Calculated properties

When monoclinic ordered Sn0.25Ge0.75Se in #6 (shear strain of +3.38% between the [010] and [001] directions) is calculated with rev-vdW-DF2, the reciprocal of the direction-averaged inverse hole effective mass is 0.397 m0, the energy relative to the unstrained structure is 0.879 meV per atom and the shear component of the stress tensor is 0.349 GPa.